At the r2SCAN meta-GGA level, RbPtTl3 (Pm-3m) shows a net magnetic moment of 0.00 μB per atom.

According to DFT (PBE), YMg5Pt6Sn3 (P31m) has a volume of 20.1 Å³ per atom.

According to r2SCAN meta-GGA, Cs2Cr3SbTe2 (Amm2) has a net magnetic moment of 0.00 μB per atom.

According to r²SCAN+rVV10, SrCaS2 (P6_3mc) has a formation energy of -2.45 eV per atom.

According to r2SCAN meta-GGA, C15 YFe2 (Fd-3m) has a largest atomic moment of 2.58 μB, a magnetisation of 0.86 T, a size of the spin polarisation at Fermi level of 75 % and a lead of parallel spins over the best other order of 54.1 meV per magnetic atom. Experiment gives YFe2 (Fd-3m) an ordered moment of 1.77 μB (cubic, for Fe, from net magnetization and neutron Y moment) and a saturation moment per atom of 0.967 μB (cubic, magnetization).

At the r2SCAN meta-GGA level, Na2FeSe2 (Ibam) shows a volume of 23.0 Å³ per atom.

At the r2SCAN meta-GGA level, Ta3Co2Ni4Ga3 (I4/mmm) (nonmagnetic calculation) shows a volume of 12.9 Å³ per atom.

At the r²SCAN+D4 level, SBr2 (I-4) shows a formation energy of 0.07 eV per atom.

According to the RPA on the volume (on PBEsol's orbitals), ZnGa2GeN4 (I-4) has a volume by the RPA of 11.43 Å³ per atom.

According to DFT (PBE), WB (P2_13) has a density of 14.15 g/cm³, an energy above competing phases of 523 meV/atom, a cohesive energy of 7.17 eV/atom and a states at Fermi level of 0.52 per eV per atom. In the lab, WB (I41/amd) shows a density of 15.2 g/cm³ (298 K). In the lab, WB (tetragonal, I41/amd) shows a cohesive energy of 7.73 eV per atom (atomization energy from thermochemical data at 298 K).

At the r2SCAN meta-GGA level, Ca3PbHfO6 (R-3c) shows an electronic permittivity by r2SCAN of 4.51.

According to PBEsol+DMFT at 600 K with a fixed double counting, paramagnetic, Y3Fe2AlSi2 (Cmcm) (double counting: fixed, kelvin: 600) has a paramagnet's gap by DMFT of 0.0 eV, a mass enhancement by DMFT of 1.6, an electronic heat capacity coefficient γ by DMFT, per formula unit of 27.8 mJ/(mol K²), a paramagnet's largest lasting local moment along one axis by DMFT of 1.0 μB and a largest instantaneous local moment along one axis by DMFT of 2.02 μB.